Computed values

[r2SCAN meta-GGA] Ba(BF4)(PF6) (space group P-62m): formation energy from the elements = -3.3 eV per atom
[r2SCAN meta-GGA] Sc12Co6Te (space group Im-3): largest site-resolved magnetic moment = 0.55 μB, magnetization = 0.03 T, absolute value of the spin polarization at EF = 42 %, energy of the lowest non-ferromagnetic order relative to the ferromagnetic state = 6 meV per magnetic atom